DFT results

* amorphous HfO2 with 6.7 OH per nm², reaction MoCl5 → MoCl4* + Cl* at a full inhibitor layer of 3-hexyne (bound by hexyne + H* → C6H11*; 2.5 per nm²), 1.19 nm² cell, gas at 10 Pa: transition-state theory on r²SCAN+rVV10 (remark: not checked against measurements; an unconfirmed saddle; includes a rearrangement of the surface; one patch of a glass that a learned potential made; the adsorbed precursor is ionized, so this holds only at about one per cell; with estimated vibrations) log10 A (s⁻¹), reaction from the adsorbed state, 400 °C 10.7, log10 of the rate constant from the adsorbed state in s⁻¹ at 400 °C 3.8
* SiOCH model surface of methylated a-SiO2 (2.8 Si-CH3/nm², 1.4 OH/nm²), reaction [CH3O3S]* + Ru(tmm)(CO)3 → [CH3O3S]Ru(tmm)(CO)2* + CO (Ru(tmm)(CO)3 = tricarbonyl(trimethylenemethane)ruthenium) at a full inhibitor layer of methanesulfonic acid (bound by MeSO3H + OH* → CH3SO3* + H2O; 0.7 per nm²), at a gas pressure of 10 Pa, in a 1.45 nm² simulation cell: transition-state theory on r²SCAN+rVV10 (remark: not checked against measurements; an unconfirmed saddle; one patch of a glass that a learned potential made; the slab may have a lower form; with estimated vibrations) log10 A (s⁻¹), reaction from the adsorbed state, 250 °C 13.1, log10 of the rate constant from the adsorbed state in s⁻¹ at 250 °C -5.4
* bare W(110), reaction HfCp2Me2 → Hf(C5H5)2Me* + Me* (HfCp2Me2 = bis(cyclopentadienyl)dimethylhafnium) at a full inhibitor layer of bis(dimethylamino)dimethylsilane (bound by SiMe2(NMe2)2 → SiC4H12N* + C2H6N*; 1.3 per nm²), 1.48 nm² cell, gas at 10 Pa: transition-state theory on r²SCAN+rVV10 (remark: not checked against measurements; an unconfirmed saddle; the inhibitors move aside, over an unknown barrier; with estimated vibrations) log10 A (s⁻¹), reaction from the adsorbed state, 250 °C 10.0, log10 of the rate constant from the adsorbed state in s⁻¹ at 250 °C -9.2
* TiN (100), bare, reaction [C2HN3]H* + RuO4 → [C2HN3]ORuO2(OH)* at a full inhibitor layer of 1,2,4-triazole (bound by triazole → C2H2N3* + ½ H2; 5.6 per nm²), at a gas pressure of 10 Pa, in a 1.78 nm² simulation cell: transition-state theory on r²SCAN+rVV10 (remark: not checked against measurements; with estimated vibrations) log10 A (s⁻¹), reaction from the adsorbed state, 250 °C 11.7, log10 of the rate constant from the adsorbed state in s⁻¹ at 250 °C -2.6
* amorphous Si3N4 with 4.3 NH2 and 4.3 NH per nm², reaction Ru(tmm)(CO)3 → Ru(tmm)(CO)2* + CO (Ru(tmm)(CO)3 = tricarbonyl(trimethylenemethane)ruthenium) at a full inhibitor layer of hexafluoroacetylacetone (enol) (bound by Hhfac + NH2* → C5HO2F6* + NH3; 1.7 per nm²), 1.16 nm² cell, gas at 10 Pa: transition-state theory on r²SCAN+rVV10 (remark: not checked against measurements; an unconfirmed saddle; its edge-sharing tetrahedra may be unusually reactive; one patch of a glass that a learned potential made; the slab has a lower form; with estimated vibrations) log10 A (s⁻¹), reaction from the adsorbed state, 250 °C 13.5, log10 of the rate constant from the adsorbed state in s⁻¹ at 250 °C -10.4
* Ru (0001), bare, reaction HCOOH → CHO2* + H* (by C-H scission), at a gas pressure of 10 Pa, in a 1.01 nm² simulation cell: transition-state theory on r²SCAN+rVV10 (remark: this method missed its lab check on sticking probabilities; a lower path may exist; the saddle may be that of another motion) log10 A (s⁻¹), reaction from the adsorbed state, 250 °C 11.5, log10 of the rate constant from the adsorbed state in s⁻¹ at 250 °C 9.2
* OH-terminated amorphous Al2O3 (7.2 OH nm⁻²), reaction [C4H10N]* + MoO2Cl2 → Cl* + [C4H10N]MoO2Cl* at a full inhibitor layer of butylamine (bound by BuNH2 + OH* → C4H10N* + H2O; 3.6 per nm²), less one molecule per cell,, at a gas pressure of 10 Pa, in a 1.11 nm² simulation cell: transition-state theory on r²SCAN+rVV10 (remark: not checked against measurements; an unconfirmed saddle; one patch of a glass that a learned potential made; other bonds change too; the slab has a lower form; with estimated vibrations) log10 A (s⁻¹), reaction from the adsorbed state, 400 °C 13.2, log10 of the rate constant from the adsorbed state in s⁻¹ at 400 °C 2.5
* a-WO3 surface (4.1 OH nm⁻²) representing the native oxide of tungsten, reaction MoO2Br2 → MoO2Br* + Br*, at a gas pressure of 10 Pa, in a 1.46 nm² simulation cell: transition-state theory on r²SCAN+rVV10 (remark: this method missed its lab check on sticking probabilities; a lower path may exist; a structure isn't fully relaxed; one patch of a glass that a learned potential made; the saddle may be that of another motion; with estimated vibrations) log10 A (s⁻¹), reaction from the adsorbed state, 250 °C 12.1, log10 of the rate constant from the adsorbed state in s⁻¹ at 250 °C 9.2
* Cu (111), bare, reaction [C4H10N]* + HfCl4 → Cl* + [C4H10N]HfCl3 at a full inhibitor layer of butylamine (bound by BuNH2 → C4H10N* + ½ H2; 6.1 per nm²), at a gas pressure of 10 Pa, in a 1.48 nm² simulation cell: transition-state theory on r²SCAN+rVV10 (remark: not checked against measurements; from a constrained structure, not a true saddle; with estimated vibrations) log10 A (s⁻¹), reaction from the adsorbed state, 250 °C 12.7, log10 of the rate constant from the adsorbed state in s⁻¹ at 250 °C -9.6